DFT results

Calculations on aluminum-site silicon (Si_Al) in Zr₆RhAl₂ in P6̄2m (site fraction 1/6) with HSE06 yield a substitution energy of -0.96 eV.
With r²SCAN, we obtain for indium-site bismuth (Bi_In) in WZ InAs (site fraction 1/18) (remark: doubtful) a substitution energy of 1.62 eV.
Calculations on silicon-site arsenic (As_Si) in Ti₅Ge₂Si in Fmmm (site fraction 1/4) with MACE-MPA-0 (machine-learned potential) yield a substitution energy of -0.43 eV.
Calculations on Al substituting for In (14-fold site) in LaY2In3 in P4/mmm (1 in 12) with GGA-PBEsol yield a substitution energy of 0.33 eV.
Calculations on molybdenum-site tantalum (Ta_Mo) in Ti₃MoSi₄ in Pmmm (site fraction 1/4) with GGA-PBEsol yield a substitution energy of -0.24 eV.
With SOGGA, we obtain for calcium-site strontium (Sr_Ca) in CaPdBN in P4/nmm (site fraction 1/16) (remark: doubtful: it includes the strain energy of another functional's geometry) a substitution energy of 0.32 eV.
With HSE06, we obtain for rhodium-site gold (Au_Rh) in Ru₂RhAl₃ in P4/mmm (site fraction 1/4) a substitution energy of 1.14 eV.
Calculations on indium-site scandium (Sc_In) (site 2 of 2) in CdIn₂Se₄ in Fmm2 (site fraction 1/8) with PET-MAD-S 1.6 (machine-learned potential) yield a substitution energy of -2.25 eV.
Calculations on silicon-site germanium (Ge_Si) in Al₂SiSe in I4̄2d (site fraction 1/8) with HSE06 yield a substitution energy of -0.23 eV.
With LAK, we obtain for indium-site gallium (Ga_In) in β-InSe (site fraction 1/16) (remark: doubtful: it includes the strain energy of another functional's geometry) a substitution energy of 0.21 eV.
With r2SCAN+SOC, we obtain for Zr substituting for Ti in Pb2TiNbO6 in P4/mmm (1 in 4) (remark: doubtful: it includes the strain energy of another functional's geometry) a substitution energy of -0.38 eV.
With r²SCAN, we obtain for yttrium-site scandium (Sc_Y) in LaY₂Ni₄Zn₂ in C2/m (site fraction 1/8) a substitution energy of 0.02 eV.